Computed values

Q: What does LDA give for the Pd_Cu defect (next to 8 Al, 5 Cu and 1 Ir) in IrCo₄Cu₃Al₈ in No. 25 (1 in 6)?
A: The average DOS within approximately ±0.4 eV of the Fermi level is 0.408 states/eV per atom, the net magnetic moment of the simulation cell (spin only) is 0.014 Bohr magnetons and the largest on-site spin moment is 0.004 Bohr magnetons.

Q: What does HSE06 give for the Pd_Cu defect in ZrCuGe₂ in No. 129 (1 in 8)?
A: The average DOS within approximately ±0.4 eV of the Fermi level is 0.347 states/eV per atom.

Q: What does HSE06 give for Zn substituting for Nb in 1T-NbSe2 in P-3m1 (1 in 9)?
A: The average DOS within approximately ±0.4 eV of the Fermi level is 0.367 states/eV per atom.

Q: What does PBEsol give for the O_B defect in aluminum diboride in No. 191 (3.12% O)?
A: The average DOS within approximately ±0.4 eV of the Fermi level is 0.139 states/eV per atom.

Task: estimate the HSE06 result for Hf₄NiAl in No. 124.
Answer: average DOS within approximately ±0.4 eV of the Fermi level 0.884 states/eV per atom

Q: What does PBEsol give for the Na_Ta defect in CuAl2-type Ta₂Ni in No. 140 (1 in 16)?
A: The average DOS within approximately ±0.4 eV of the Fermi level is 0.918 states/eV per atom.

Task: estimate the r²SCAN result for Li substituting for Mg in Mg2Pt9Ag in P4/mmm (1 in 4).
Answer: average DOS within approximately ±0.4 eV of the Fermi level 0.726 states/eV per atom

Task: estimate the HSE12s result for LaAuIn₅ in No. 123.
Answer: average DOS within approximately ±0.4 eV of the Fermi level 0.377 states/eV per atom

Q: What does r²SCAN give for the Li_Cu defect in Ba₂CuZnO₄ in No. 123 (1 in 4)?
A: The average DOS within approximately ±0.4 eV of the Fermi level is 0.067 states/eV per atom.

Q: What does TASK give for the Na_Ta defect in tantalum digermanide in No. 180 (16.7% Na)?
A: The average DOS within approximately ±0.4 eV of the Fermi level is 0.292 states/eV per atom.

Task: estimate the PBEsol result for PdCrO₄ in No. 109.
Answer: average DOS within approximately ±0.4 eV of the Fermi level 0.446 states/eV per atom, spin polarization near E_F 42.87 % and largest on-site spin moment 1.593 Bohr magnetons

Q: What does r²SCAN give for the neutral V_Ag defect (next to 6 Ag, 3 In and 5 Mg) in Mg₂Ag₃In in No. 65 (36-atom cell)?
A: The average DOS within approximately ±0.4 eV of the Fermi level is 0.234 states/eV per atom.

Q: What does r²SCAN give for Sr substituting for Ba (6-fold site) in Ba8AuN2 in C2/m (6.25% Sr)?
A: The average DOS within approximately ±0.4 eV of the Fermi level is 0.832 states/eV per atom.

Task: estimate the BEEF-vdW result for the neutral V_Hf defect in Mg₃HfPd₄ in No. 123 (32-atom cell).
Answer: average DOS within approximately ±0.4 eV of the Fermi level 0.469 states/eV per atom

Task: estimate the TASK result for Zr₂Mo₃Si₄ in No. 14.
Answer: average DOS within approximately ±0.4 eV of the Fermi level 0.511 states/eV per atom

Q: What does HSE06 give for TiWCoPtSi₄ in No. 8?
A: The average DOS within approximately ±0.4 eV of the Fermi level is 0.346 states/eV per atom.

Task: estimate the HSE06 result for LaIr₂GeSi in No. 107.
Answer: average DOS within approximately ±0.4 eV of the Fermi level 0.265 states/eV per atom

Q: What does HISS give for the neutral Laᵢ defect in La₂BiTe in No. 141 (32-atom cell)?
A: The average DOS within approximately ±0.4 eV of the Fermi level is 0.449 states/eV per atom.

Q: What does HSE06 give for Ru2RhAl3 in P4/mmm?
A: The average DOS within approximately ±0.4 eV of the Fermi level is 0.418 states/eV per atom.

Q: What does LDA give for the neutral V_Au defect (next to 8 Au and 4 Pd) in PdAu₆Cu in No. 123 (32-atom cell)?
A: The average DOS within approximately ±0.4 eV of the Fermi level is 0.328 states/eV per atom.

Q: What does PBEsol give for the Fe_Ru defect in 4H-barium ruthenate (1 in 8)?
A: The average DOS within approximately ±0.4 eV of the Fermi level is 0.532 states/eV per atom, the spin polarization near E_F is 1.89 %, the net magnetic moment of the simulation cell (spin only) is 3.535 Bohr magnetons and the largest on-site spin moment is 3.333 Bohr magnetons.

Task: estimate the PBEsol result for a neutral Rh vacancy (next to 6 Ga, 6 Rh and 2 Sc) in ScRh4Ga3 in Pmmm (32-atom cell).
Answer: average DOS within approximately ±0.4 eV of the Fermi level 0.336 states/eV per atom

Task: estimate the TM result for Hf2Ru6C in Fm-3m.
Answer: average DOS within approximately ±0.4 eV of the Fermi level 0.983 states/eV per atom

Task: estimate the r²SCAN+SOC result for the Ce_La defect in LaRu₄B₄ in No. 86 (1 in 4).
Answer: average DOS within approximately ±0.4 eV of the Fermi level 0.539 states/eV per atom